{"formula": "Si-I", "case": "(Bi_Si–Te_Si) defect complex, charge 0, spin 1/2, about C3v symmetry, nucleus: Si with 4 Si at 2.35 to 2.36 Å, 3.87 Å from the atom with the most spin, mean of 3 alike", "xc": "r2SCAN on HSE06 geometries", "remark": "probably depends on the cell's size", "spin density integrated over the atom's Voronoi cell [electrons]": 0.011}
{"formula": "reaction Zr(CH3)2(Cp)* → Zr(CH3)2* + (Cp)* on Si-terminated ZrSi2(021) (axes c < a < b)", "xc": "harmonic transition-state theory on r2SCAN+rVV10//rev-vdW-DF2", "remark": "the same calculation in rev-vdW-DF2 missed its lab check on barriers; only an estimate, as no saddle converged", "200 °C forward rate constant, log10(k/s⁻¹)": -10.2, "300 °C forward rate constant, log10(k/s⁻¹)": -6.2, "400 °C forward rate constant, log10(k/s⁻¹)": -3.3, "log10 of the backward rate constant in site⁻¹ s⁻¹ at 300 °C and unit coverages": 0.3}
{"formula": "β-Ga2O3", "sg": "C2/m", "case": "Zr on Ga's site next to a vacancy of Ga, on the Ga site with 4 O neighbours at a mean 1.84 Å and the Ga site with 4 O neighbours at a mean 1.84 Å, net spin 2 μB at charge 0 and 1 μB at charge -1", "xc": "HSE", "remark": "it has rearranged away from the named sites; one charge is never the lowest (negative U); the carrier changes its orbital on the way; from an extrapolated curve; such barriers missed their lab check, and real ones can be far lower", "classical barrier to electron trapping by the defect in charge state 0, from configuration-coordinate curves [eV]": 0.18}
{"formula": "α-Al2O3", "sg": "R-3c, no. 167", "case": "(Cl_O–La_Al) defect complex, charge 0, spin 1/2, about C1 symmetry, nucleus: Cl with 3 Al at 2.13 to 2.25 Å and 1 La at 2.61 Å, part of the defect, 2.61 Å from the atom with the most spin", "xc": "r2SCAN on HSE06 geometries", "remark": "this charge is never the stable one", "spin density integrated over the atom's Voronoi cell [electrons]": 0.049}
{"formula": "cubic Ir-Al compound IrAl", "sg": "Pm-3m, no. 221", "case": "vacancy-mediated migration of lithium, occupying the Al lattice site, associated with a missing Al atom", "xc": "PBEsol on r2SCAN geometries", "remark": "the same calculation in r2SCAN missed its lab check; may not be converged with the cell's size; an upper bound", "Ea for diffusion at constant cv [eV]": 2.87}
{"formula": "reaction chd* → cyclo[CH2CHCHCHCHCH]* + H* on Ru(0001) precovered with 1.9 (Cp) per nm²", "case": "1.59 nm² cell, chd: 1,3-cyclohexadiene", "xc": "rev-vdW-DF2", "remark": "this method missed its lab check on clean surfaces' barriers; any barrier to entering the layer is left out", "energy of the activated complex relative to the reactant in the gas phase [eV]": -1.95}
{"formula": "amorphous indium-zinc oxide (1:1 In:Zn)", "case": "O atom (bonded to 4 In at 2.21 to 2.30 Å), defect-free, melt-quenched sample 5", "xc": "r2SCAN with semicore states", "remark": "such values missed their lab check; a learned potential made the glass", "electric quadrupole coupling constant C_Q of the O-17 nucleus [MHz]": -1.92}
{"formula": "amorphous indium-zinc oxide (1:5 In:Zn)", "case": "O atom (bonded to 2 In and 2 Zn; 3.76 Å from the defect) at interstitial H (charge -1; as a hydroxyl; nearest metals Zn at 2.3 Å, Zn at 2.3 Å, Zn at 2.6 Å, In at 2.6 Å and In at 2.6 Å)", "xc": "LAK on r2SCAN geometries", "remark": "such values missed their lab check; a learned potential made the glass; metals trap two of the electrons, and in HSE06 such forms are almost never as stable as charge +1", "electric quadrupole coupling constant C_Q of the O-17 nucleus [MHz]": 1.45}